Computed values

Crystal; Case; Theory; Remark; Result
adsorbed CH3 on the Co/Si-terminated (100) surface of CoSi; 1.17 nm² cell; r2SCAN+rVV10//rev-vdW-DF2; "not checked against measurements; the surface itself rearranges; at best metastable in rev-vdW-DF2; the slab's lower magnetic state isn't used"; average adsorption energy per adsorbate at a coverage of 13.7 nm⁻² (negative if bound) -0.96 eV
elementary step CH2NH2* + * → CH2* + NH2* on Ru(0001); -; RPBE//rev-vdW-DF2; -; ETS − EIS, with the adsorbed reactant as initial state 1.16 eV